r2SCAN gives orthorhombic BaAgScSe2S (space group Cmcm) a hole effective mass along the a axis of 0.33 mₑ, a c-axis hole effective mass of 1.1 mₑ and a hole effective mass along [010] of 1.3 mₑ.
r2SCAN+rVV10 gives triclinic C16H20NiO10 (space group P-1) a hole effective mass along the a axis of 2.2 mₑ and a hole effective mass at 3° from the normal to the ac plane of 11 mₑ.
r2SCAN+rVV10 predicts that orthorhombic NaLiGeSe3 (space group Cmcm) has a hole effective mass along the a axis of 0.29 mₑ, a c-axis hole effective mass of 1.7 mₑ and a hole effective mass along [010] of 3.0 mₑ.
r2SCAN+rVV10 gives tetragonal PtCOCl2 (space group P4_2/m) a c-axis hole effective mass of 1.1 mₑ.
r2SCAN+rVV10 gives monoclinic Cs6GaSb3 (space group P2_1/m) a m* of holes at 4° from the normal to (001) of 1.5 mₑ, a hole effective mass along [010] of 1.7 mₑ and a hole band mass in a direction inclined at 4° to [100] of 2.4 mₑ.
r2SCAN+rVV10 predicts that rhombohedral AgCrTe2 (space group R3m) has a hole effective mass m_h* in the (001) plane of 0.43 mₑ and a c-axis hole effective mass of 0.92 mₑ.
r2SCAN predicts that rhombohedral Na3Ag3As2 (space group R-3m) has a hole effective mass m_h* in the (001) plane of 0.47 mₑ and a c-axis hole effective mass of 1.2 mₑ.
r2SCAN predicts that orthorhombic Li2BeCl4 (space group Pnma) has a hole effective mass along [010] of 2.1 mₑ, a hole effective mass along the a axis of 3.0 mₑ and a c-axis hole effective mass of 4.7 mₑ.
r2SCAN predicts that orthorhombic Cs2AuIF8 (space group Immm) has a hole effective mass along the a axis of 7.0 mₑ and a hole effective mass along [010] of 11 mₑ.
r2SCAN+rVV10 gives monoclinic Rb2Li3Br5 (space group C2/m) an effective mass of holes at 5° to the c-axis of 0.83 mₑ, an effective hole mass along a direction tilted 5° from the normal to the b–c plane of 5.0 mₑ and a hole effective mass along [010] of 5.9 mₑ.
r2SCAN+rVV10 predicts that orthorhombic Fr3TcO4 (space group Pmn2_1) has a hole effective mass along the a axis of 23 mₑ and a c-axis hole effective mass of 33 mₑ.
r2SCAN+rVV10 gives rhombohedral Rb6OBr4 (space group R-3c) a c-axis hole effective mass of 33 mₑ.